DFT results

orthorhombic NbW₂CN₂ (#38) was studied in r2SCAN meta-GGA, where its energy of formation equals -0.66 eV/atom.

monoclinic MgZn₅STe₅ (#6) was studied in SevenNet-l3i5+D3(BJ) (machine-learned potential), where its elastic Debye temperature equals 204.2 K.

Within N12, a (110) slab of cubic TiTaW₂ (#216) (slab thickness = 9.0 Å) (remark: doubtful: it includes the strain energy of another functional's geometry) is found to have a surface energy of 2.82 J/m2.

The (0001) surface of Pu2TaRh9 (P-3m1) (13.6 Å film) was studied in DFT (PBEsol), where its surface energy equals 2.03 J/m2.